Calculated properties

Zr2TiSi2(100) (P4/mbm) (6.8 Å thin film) was studied in PET-OMAD-S (machine-learned potential), where its surface energy σ equals 2.36 J/m^2. Within DFT-r2SCAN, Mg2Pb3GeSn2Se8 (C2/m) is found to have a crystallographic density D_x of 6.433 g/cm³, an average nearest-neighbor distance ⟨d_NN⟩ of 2.901 angstrom, a length of lattice vector a of 14.47 angstrom, a lattice parameter b of 8.367 angstrom, a lattice parameter c of 8.401 angstrom and a cell angle beta (conventional cell) of 125.1 deg.